RbCrSe<sub>2</sub> in R-3m, No. 166 (spins parallel) was studied in PBEsol+SOC, where its maximum local spin moment equals 2.998 Bohr magnetons and its max. abs. orbital moment on a single atom equals 0.002 Bohr magnetons.
Within PET-OMat-S (machine-learned potential), TaNi3Si2 in C2/m is found to have a lowest Γ-point phonon frequency excluding acoustic modes (imaginary reported as negative) of 34.59 cm^-1.
Within DFT-r2SCAN, ZnCdTe<sub>2</sub> in P-4m2, No. 115 (+1.5% uniaxial strain along [110]) is found to have a lattice constant a of 4.483 angstrom, a length of lattice vector c of 12.70 angstrom, a ρ<sub>calc</sub> of 5.634 g/cm3, a mean distance to the closest neighbouring atom of 2.728 angstrom, a min. Cd–1NN distance of 2.819 angstrom and a longest Cd–neighbour distance in the first coordination sphere of 2.824 angstrom.
Within optB88-vdW, Hg<sub>6</sub>S<sub>2</sub>SeTe<sub>3</sub> in P3m1, No. 156 is found to have a theoretical band gap of 0.00 eV.
Within DFT-HSE06, Ca<sub>3</sub>N<sub>2</sub> (calcium nitride) in P6<sub>3</sub>/mmc, No. 194 is found to have a volume of 19.1 A^3/atom.
Within DFT-PBEsol, InAl2GaP3Sb in Pm is found to have a theoretical band gap of 0.24 eV.
C<sub>20</sub>F<sub>18</sub>N<sub>4</sub> in P-1, No. 2 was studied in PET-MAD-S 1.6+D3(BJ) (machine-learned potential), where its enthalpy of formation equals -0.84 eV/atom.
cubic antiperovskite Ba<sub>3</sub>SnO (+3% biaxial strain in the (001) plane, other dimensions held) was studied in r2SCAN+SOC, where its E<sub>strained</sub> − E<sub>unstrained</sub> equals 16.46 meV per atom and its average in-plane stress (σ<sub>xx</sub> + σ<sub>yy</sub>)/2 (tensile > 0) equals 2.493 GPa.
Within DFT-PBEsol, BaIr2Ga5 in Immm is found to have a K<sub>0</sub> of 56 GPa.
GeSbTe<sub>3</sub> in R3m, No. 160 (+3% biaxial strain in the (0001) plane) was studied in rev-vdW-DF2, where its volume equals 30.3 A^3/atom.
Within DFT-r2SCAN, B<sub>5</sub>AlN<sub>4</sub>P<sub>2</sub> in R3, No. 146 (-0.5% biaxial strain in the (0001) plane) is found to have an average electron effective mass of 0.66 m_0.
Within DFT-PBEsol, Na<sub>2</sub>CdSiS<sub>4</sub> in I-42m, No. 121 is found to have a volume of 23.9 A^3/atom.
Sc4FePt in P4/mmm was studied in DFT-r2SCAN (remark: doubtful: it includes the strain energy of another functional's geometry), where its enthalpy of formation equals -0.39 eV/atom.
Within DFT-PBEsol, Ga2TeSe4 in I4/m (-1% uniaxial strain along [001]) is found to have a hole eff. mass (directional harmonic avg.) of 0.858 m_0, an E<sub>strained</sub> − E<sub>unstrained</sub> of 0.716 meV per atom and a uniaxial tensile stress (negative in compression) of -0.805 GPa.
Within DD-RSH-CAM, BaVSbO<sub>6</sub> in P312, No. 149 is found to have an E<sub>onset</sub> (α = 10 μm⁻¹) of 5.112 eV, a 589 nm reflectivity of 10.75 %, an index of refraction at 589 nm of 1.976, an optical extinction coefficient at a wavelength of 589 nm of 0.000, an index of refraction at 193 nm of 1.672 and an optical extinction coefficient at a wavelength of 193 nm of 1.008.
MoIrCo in P2<sub>1</sub>/m, No. 11 was studied in DFT-PBEsol, where its density of states N(E) averaged over approximately E<sub>F</sub> ± 0.2 eV equals 0.888 states/eV per atom.